Within DFT-r2SCAN, the (331) surface of CuBe2 (space group Fd-3m) is found to have a workfunction of 4.4 eV.
Within DFT-HSE06, NaCoTiO4 (space group Pmmn) is found to have a calculated bandgap energy of 3.8 eV.
Within DFT-r2SCAN, Tl8Al4Si2Te3Se11 (space group No. 1) is found to have a magnetic moment per atom of 0.0 Bohr magnetons per atom.
Hf5W3O19 (space group No. 5) was studied in DFT-r2SCAN, where its density ρ equals 8.94 g/cm3, its decomposition energy (negative if stable) equals 36 meV/atom and its crystal binding energy relative to isolated atoms equals 7.17 eV/atom.
CdZn2F6 (space group No. 136) was studied in DFT-r2SCAN, where its ε∞ (r2SCAN) equals 2.43.
Ta3GaGe5 (space group No. 5) was studied in DFT-r2SCAN, where its calculated bandgap energy equals 0.0 eV.
Within DFT-PBEsol, Ra3Sn2Te6 (space group No. 167) (compare: mixture) is found to have a volume calculated with the PBEsol functional of 42.81 Å³ per atom and a PBEsol formation energy of -0.939 eV/atom.
SiTeS (space group No. 2) was studied in r2SCAN+D4, where its volume equals 30 Å³ per atom.
Within DFT-r2SCAN, Ti4MnCu3Cd2 (space group No. 99) is found to have a magnetic moment per atom of 0.0 Bohr magnetons per atom.
CoVO4 (space group No. 109) was studied in r2SCAN+U, where its volume equals 9 Å³ per atom.
Within DFT-r2SCAN, NiZr8As4Te8 (space group No. 166) is found to have a formation energy per atom of -1.1 eV/atom.
Within r2SCAN+rVV10, Cd2SnSiAs4 (space group I-4) is found to have a density ρ of 5.41 g/cm3, a decomposition energy (negative if stable) of 2 meV/atom and a crystal binding energy relative to isolated atoms of 3.08 eV/atom.
Sc2PdSb2 (space group R3m) was studied in r2SCAN+rVV10, where its volume equals 23 Å³ per atom.
Within r2SCAN+rVV10, LaGaTe2 (space group P21/m) is found to have a magnetic moment per atom of 0.0 Bohr magnetons per atom.
Within the RPA on formation and cohesion (on r2SCAN's orbitals), magnesium molybdate (MgMoO4) (space group No. 2) is found to have a ΔEf^RPA of -2.34 eV/atom and an atomisation energy per atom within the random phase approximation (RPA) of 5.26 eV/atom. In the lab, MgMoO4 (C2/m) shows a formation enthalpy of -329.9 kcal/mol (298 K).
Within DFT-r2SCAN, KZr2N2Se2 (space group No. 166) is found to have a density ρ of 5.08 g/cm3, a decomposition energy (negative if stable) of 129 meV/atom, a crystal binding energy relative to isolated atoms of 5.39 eV/atom and a DOS at EF of 0.33 per eV per atom.
Within DFT-r2SCAN, a (10-14)-oriented CeZrC2 surface (space group No. 166) is found to have a surface energy σ of 1.1 J/m2.
Within DFT-r2SCAN, NaBi12O20 (space group I23) is found to have a formation energy per atom of -1.2 eV/atom.
Pt2NiGa (space group No. 69) was studied in DFT-r2SCAN, where its density ρ equals 15.70 g/cm3, its decomposition energy (negative if stable) equals -26 meV/atom, its crystal binding energy relative to isolated atoms equals 5.18 eV/atom and its DOS at EF equals 0.51 per eV per atom.
Within DFT-r2SCAN, Ca3Cu12NiO16 (space group No. 42) is found to have a density ρ of 5.85 g/cm3, a decomposition energy (negative if stable) of 62 meV/atom and a crystal binding energy relative to isolated atoms of 4.43 eV/atom.
Li2Ba3Cu2MgGe2SiS12 (space group P1) was studied in DFT-r2SCAN, where its volume equals 23 Å³ per atom.
Within DFT-r2SCAN, LaCeO2 (space group P-4m2) is found to have a magnetic moment per atom of 0.7 Bohr magnetons per atom.
V5B2HS (space group No. 140) was studied in DFT-r2SCAN, where its density ρ equals 5.94 g/cm3, its crystal binding energy relative to isolated atoms equals 5.33 eV/atom and its DOS at EF equals 0.507 per eV per atom.
GaRhTe3 (space group No. 160) was studied in r2SCAN+rVV10, where its density ρ equals 6.68 g/cm3 and its crystal binding energy relative to isolated atoms equals 3.67 eV/atom.
Within DFT-r2SCAN, NaLiPt4Al8 (space group R-3m) is found to have a shear modulus of 44 GPa and a Young modulus of 108 GPa.
Within DFT-r2SCAN, RuTaO5 (space group No. 10) is found to have a volume of 12 Å³ per atom.
Within DFT-r2SCAN, Ca3AgO (space group No. 221) is found to have a volume of 22 Å³ per atom.
Tm4Y3P3S6 (space group No. 157) was studied in r2SCAN+rVV10, where its incompressibility equals 67 GPa.
LiPaO3 (space group No. 141) was studied in DFT-HSE06, where its calculated direct band gap equals 4.37 eV.
ScZr6Pb2C6 (space group No. 166) was studied in DFT-r2SCAN, where its density ρ equals 7.63 g/cm3, its decomposition energy (negative if stable) equals 107 meV/atom, its crystal binding energy relative to isolated atoms equals 6.74 eV/atom and its DOS at EF equals 0.28 per eV per atom.
Na5WSbS8 (space group No. 82) was studied in DFT-HSE06, where its calculated direct band gap equals 2.71 eV.
Within DFT-r2SCAN, NaY7C4 (space group No. 187) (non-spin-polarized) is found to have a volume of 24 Å³ per atom.